Computed values

Formula & Symmetry & Case & Method & Remark & Result \\
\hline
orthorhombic Co$_3$FeGe(010) surface & Cmcm, No. 63 & 14.1 Å thin film & HSE03 & - & net magnetization 1.58 μ_B/atom \\
orthorhombic GeSi$_{11}$ & C222, No. 21 & germanium-site arsenic (As$_\text{Ge}$), on 1 of 4 sublattice sites & DFT (r2SCAN) & - & cell parameter a 5.461 Å; length of lattice vector b 16.37 Å; unit cell dimension c 5.449 Å; average distance from the dopant site to its 4 nearest neighbors 2.426 Å; change in average atomic volume -0.233 % \\
Li5CuO4 & C2/m & - & DFT (r2SCAN) & - & cell parameter a 4.612 Å; length of lattice vector b 9.124 Å; unit cell dimension c 4.604 Å \\
monoclinic VNb$_3$Ta$_4$C$_8$ & P2/m, No. 10 & neutral tantalum-site vacancy (v$_\text{Ta}$) (site 1 of 3), pure-element reservoirs, 32-atom supercell & DFT (PBEsol) & - & energy of formation 4.71 eV \\
trigonal Nb$_3$Ca$_2$SrO$_9$ & P-3m1, No. 164 & - & DFT (PBEsol) & doubtful: the cell and its end members may not have kept one structure & formation energy referenced to the Pm-3m phases of SrNbO$_3$ and CaNbO$_3$ -0.033 meV/atom \\
tetragonal Zn$_3$NbTi$_2$(110) surface & P4/mmm, No. 123 & 6.0 Å thin film & DFT (LDA) & doubtful: it includes the strain energy of another functional's geometry & surface energy 2.16 J m⁻² \\
tetragonal AgIr$_2$Mg$_3$(110) surface & P4/mmm, No. 123 & 9.0 Å thin film & DFT (r2SCAN) & - & mean distance to the closest neighbouring atom 2.675 Å; distance between the top and bottom atomic planes of the slab 7.103 Å; min. internuclear distance 2.606 Å \\
monoclinic SnNbTaO$_6$ & Cm, No. 8 & - & SevenNet-l3i5 (machine-learned potential) & doubtful: the cell and its end members may not have kept one structure & formation energy referenced to the C2/m phases of Ta$_2$SnO$_6$ and Nb$_2$SnO$_6$ -1.645 meV/atom \\
tetragonal PdRhTi$_4$ & P4/mmm, No. 123 & - & DFT (PBEsol) & - & volume per atom 15.2 Å^3/atom \\
orthorhombic MnV$_2$Ti & Immm, No. 71 & - & PBEsol+SOC & - & mean density of states in a window of roughly ±0.2 eV centred on E$_F$ 1.036 states/eV per atom \\
NaCl-type strontium monosulfide(110) surface & - & 4.2 Å thin film & vdW-DF & - & surface energy 0.84 J m⁻² \\
MgIr2Sn2 & P2/c & Al substituting for Sn (4-fold site), 1 in 12 & PET-OMat-S (machine-learned potential) & - & substitution energy E$_{sub}$ -0.58 eV \\
monoclinic NiLi$_2$O$_3$ & C2/m, No. 12 & nickel-site copper (Cu$_\text{Ni}$), on 1 of 8 sublattice sites & hybrid DFT (HSE06) & - & theoretical max. energy gap near E$_F$ 1.657 eV; theoretical electronic gap between occupied and empty levels 1.657 eV; net μ$_{spin}$ per cell 1 Bohr magnetons; maximum local spin moment 0.485 Bohr magnetons \\
tetragonal SnAg$_4$Ba$_2$Ge$_3$ & P-4m2, No. 115 & - & rMGGAC & - & mean density of states in a window of roughly ±0.4 eV centred on E$_F$ 0.487 states/eV per atom \\
MgHfNiCu & F-43m & - & hybrid DFT (HSE06) & doubtful: it includes the strain energy of another functional's geometry & ΔE$_f$ -0.20 eV atom⁻¹ \\
α-Sn & Fd-3m & (311) surface, 9.9 Å film, hydrogen-capped & hybrid DFT (HSE06) & - & electron affinity 3.84 eV \\
monoclinic Cu$_7$Pt$_3$ & C2/m, No. 12 & - & DFT (PBEsol) & - & lowest optical phonon frequency at Γ (imaginary shown as negative) 69.73 cm⁻¹ \\
PbCN2 & Pnma & sheet, 1 layer & r2SCAN+rVV10 & - & mean distance to the closest neighbouring atom 1.501 Å; distance between the outermost atomic planes 3.202 Å; cell parameter a 3.851 Å; length of lattice vector b 5.503 Å \\
ScAgGa & P-62m & (10-10) surface, 19.2 Å film & mBEEF & - & work function Φ 3.94 eV \\
NiSi2 & Fm-3m & Ta substituting for Ni, 1 in 8 & DFT (r2SCAN) & - & average distance from the dopant site to its 8 nearest neighbors 2.517 Å; change in average atomic volume 4.707 % \\
orthorhombic ordered RbI$_{1.75}$Cl$_{0.25}$ & Amm2, No. 38 & - & MACE-MPA-0 (machine-learned potential) & - & volume per atom 55.9 Å^3/atom \\
SrPt3Si2 & P63/mmc & (10-10) surface, 10.9 Å film & r2SCAN+SOC & doubtful: it includes the strain energy of another functional's geometry & surface energy 1.54 J m⁻² \\
triclinic Hg$_2$Cd$_2$Se$_3$Te & P1, No. 1 & neutral selenium-site vacancy (V$_\text{Se}$) (site 3 of 3), 32-atom supercell & DFT (r2SCAN) & - & average displacement of first-nearest-neighbor atoms away from the defect site -0.096 Å; greatest distance moved by any host atom 0.897 Å \\
Fr4ClBr3 & Pm-3m & Te substituting for Br, 1 in 12 & BLYP & - & net μ$_{spin}$ per cell 0.998 Bohr magnetons; maximum local spin moment 0.422 Bohr magnetons \\
calcite (calcium carbonate) & - & carbon-site boron (B$_\text{C}$), on 1 of 8 sublattice sites & r2SCAN+D3(BJ)-ATM & - & net μ$_{spin}$ per cell 1 Bohr magnetons; maximum local spin moment 0.231 Bohr magnetons \\
orthorhombic IrZrAs & Imm2, No. 44 & - & DFT (r2SCAN) & - & mean density of states in a window of roughly ±0.2 eV centred on E$_F$ 0.341 states/eV per atom \\
Rh2Ni3 & Immm & (001) surface, 12.8 Å film & hybrid DFT (HSE06) & - & work function Φ 4.44 eV \\
K2OsO2Cl4 & I4/mmm & (101) surface, 5.4 Å film & DFT (LDA) & doubtful: it includes the strain energy of another functional's geometry & surface energy 0.14 J m⁻² \\
monoclinic ordered W$_{0.4}$Mo$_{0.6}$Se$_2$ & Cm, No. 8 & two-dimensional crystal, thickness 1 layer & rVV10 & - & CBM effective mass 0.52 m₀ \\
B1 neptunium monotelluride(110) surface & - & 4.3 Å thin film & hybrid DFT (HSE06) & - & mean density of states in a window of roughly ±0.2 eV centred on E$_F$ 0.219 states/eV per atom; degree of spin polarisation around E$_F$ 97.45 %; maximum local spin moment 4.084 Bohr magnetons \\
trigonal ZnCd$_2$Se$_3$(10-10) surface & P31m, No. 157 & 12.6 Å thin film & DFT (PBEsol) & - & electron affinity 4.35 eV \\
monoclinic Pd$_3$SrP & Pm, No. 6 & phosphorus-site carbon (C$_\text{P}$), on 1 of 6 sublattice sites & DFT (PBEsol) & - & substitution energy E$_{sub}$ 3.14 eV \\